At the r2SCAN with HSE06 band edges level, the point defect Ru_Al in ordered Sc0.125Al0.875N (Cm, monoclinic) (alloy with ordered site occupancy, 2a crystallographic site with 4 adjacent nitrogen atoms, 1.91 Å away on average) (remark: such peaks were too low in GaN) shows a luminescence band maximum for radiative capture of a hole by the defect with charge 0 of 2.00 eV. At the r2SCAN+rVV10 with HSE06 band edges level, the point defect Co_i in 2H-tungsten(IV) selenide (remark: a lower state may be missing; a charge may not be stable; such peaks were too low in GaN) shows a luminescence band maximum for radiative capture of a hole by the defect with charge 0 of 0.62 eV. At the r2SCAN with HSE06 band edges level, the point defect Zn_i in zinc-blende gallium monoarsenide (F-43m, cubic) (remark: a lower state may be missing; such peaks were too low in GaN) shows a luminescence band maximum for radiative capture of a hole by the defect with charge +1 of 0.72 eV. At the r2SCAN+rVV10 with HSE06 band edges + a polaron self-interaction correction level, N on Se's site in cristobalite-like GeSe2 (I-42d) (remark: such peaks were too low in GaN; this method missed its lab check on levels) shows a peak emission energy E_em for electron capture at charge 0 (if radiative) of 1.44 eV.